[r2SCAN+rVV10] C5H5CuN3O5 [#62]: stiffness matrix element C44 = 4.5 GPa, stiffness matrix element C55 = 10.7 GPa, stiffness matrix element C66 = 2.0 GPa
[r2SCAN+rVV10] stannite Cu2CdSiTe4 [I-42m]: stiffness matrix element C11 = 77.6 GPa, stiffness matrix element C12 = 47.1 GPa, stiffness matrix element C13 = 46.9 GPa, stiffness matrix element C33 = 73.7 GPa, stiffness matrix element C44 = 32.5 GPa, stiffness matrix element C66 = 33.1 GPa